Computed values

Q: What does DFT (r2SCAN) give for the (11-20) surface of SnSi (P63mc)?
A: The E$_{surf}$ is 0.9 J/m2.

Q: What does DFT (r2SCAN) give for monoclinic Cd$_{2}$Ge$_{2}$AsP$_{3}$(310) surface (C2) (remark: may be polar)?
A: The E$_{surf}$ is 0.8 J/m2.

Task: estimate the DFT (r2SCAN) result for the (10-13) surface of Zn2PbN (P63/mmc).
Answer: E$_{surf}$ 0.3 J/m2

Q: What does DFT (r2SCAN) give for m-Co$_{4}$Al$_{13}$(110) surface (C2/m) (no spin)?
A: The E$_{surf}$ is 1.5 J/m2.

Task: estimate the r2SCAN+rVV10 result for the (10-10) surface of ZnIn (P63/mmc).
Answer: E$_{surf}$ 0.9 J/m2

Q: What does DFT (r2SCAN) give for the (01-15) surface of Nb2B2C (R-3m)?
A: The E$_{surf}$ is 1.8 J/m2.

Task: estimate the DFT (r2SCAN) result for orthorhombic Y$_{2}$Te$_{3}$S$_{2}$(111) surface (Cmcm) (remark: perhaps lowered by a distortion).
Answer: E$_{surf}$ 0.1 J/m2

Task: estimate the r2SCAN+rVV10 result for the (010) surface of orthorhombic SiS2 (Ibam).
Answer: E$_{surf}$ 0.1 J/m2

Q: What does DFT (r2SCAN) give for orthorhombic PbBi$_{4}$Nb$_{2}$O$_{11}$Te(100) surface (Pmc2$_{1}$)?
A: The E$_{surf}$ is 0.4 J/m2.

Q: What does DFT (r2SCAN) give for monoclinic V$_{3}$W$_{6}$Mo$_{2}$(40-1) surface (C2/m)?
A: The E$_{surf}$ is 3.6 J/m2.

Task: estimate the DFT (r2SCAN) result for hexagonal Ba$_{2}$Ge(10-10) surface (P-62m).
Answer: E$_{surf}$ 0.4 J/m2

Q: What does r2SCAN+rVV10 give for triclinic NbNOF$_{6}$(1-10) surface (P-1) (remark: may be polar)?
A: The E$_{surf}$ is 0.5 J/m2.